DFT results

WO3 (P-421m) by DFT (PBE) -> theoretical smallest direct gap 1.206 eV [measured: WO3 (P21/c): smallest direct gap = 3.5 eV (direct optical gap, photoelectrochemical)]
NiAs-type RhBi (P63/mmc, hexagonal) by PET-OMat-S (machine-learned potential) -> lowest optical phonon at the zone centre (negative if imaginary) 95.36 cm⁻¹